Computed values

freestanding (011)-oriented Hf0.5Zr0.5O2 thin film 12 cation layers thick, cut from the ferroelectric orthorhombic Pca2_1 phase, c as the polar axis, Hf layers alternating with Zr layers, 37 Å² surface cell with 1 H⁺ bound to the negative side and 1 OH⁻ to the positive side
functional: r2SCAN+rVV10
remark: not checked against measurements; sensitive to the arrangement of H
vacuum level at the polarization's positive face minus that at its negative face: 1.38 eV

a free-standing (011) film of 8 cation layers cut from polar orthorhombic (Pca21) ZrO2, polar axis c, with 3 HF taken up on each face per 38 Å² cell
functional: LDA on r2SCAN+rVV10 geometries
remark: not checked against measurements; sensitive to the arrangement of H
vacuum level at the polarization's positive face minus that at its negative face: -1.17 eV

free-standing wurtzite (P6_3mc) AlN(0001) slab with 4 cation layers, 2×2 supercell, 3 OH⁻ adsorbed on the positive surface and as many H⁺ on the negative surface per 33 Å² cell
functional: r2SCAN on r2SCAN+rVV10 geometries
remark: not checked against measurements; sensitive to the arrangement of H
vacuum level at the polarization's positive face minus that at its negative face: 1.24 eV

freestanding (101)-oriented HfO2 thin film 12 cation layers thick, cut from the ferroelectric orthorhombic Pca2_1 phase, polarization along c, 1 OH⁻ adsorbed on the positive surface and 1 H⁺ on the negative surface per 36 Å² cell
functional: r2SCAN+rVV10
remark: not checked against measurements; sensitive to the arrangement of H
vacuum level at the polarization's positive face minus that at its negative face: 0.39 eV
change in ionisation energy from the bare film (from the bulk band edge, mean of both faces): -0.56 eV

free-standing wurtzite (P6_3mc) ZnO(0001) slab with 6 cation layers, 2×2 supercell, 2 NH2⁻ adsorbed on the positive surface and as many H⁺ on the negative surface per 36 Å² cell
functional: r2SCAN+rVV10
remark: not checked against measurements; sensitive to the arrangement of H
vacuum level at the polarization's positive face minus that at its negative face: -0.20 eV

a free-standing (0001) film of 3 cation layers cut from wurtzite (P63mc) GaN, 2×2 cell, with 3 × (F⁻ added on the positive face and H⁺ added on the negative face) per 35 Å² cell
functional: HSE06 on r2SCAN+rVV10 geometries
remark: not checked against measurements; sensitive to the arrangement of H
vacuum level at the polarization's positive face minus that at its negative face: 3.21 eV